| crystal | symmetry | theory | mean Bader atomic volume of zirconium [Å3] | mean Bader atomic volume of manganese [Å3] | mean Bader atomic volume of nickel [Å3] |
|---|---|---|---|---|---|
| NiMnZr | No. 74 | r2SCAN | 15.2 | 14.6 | 15.9 |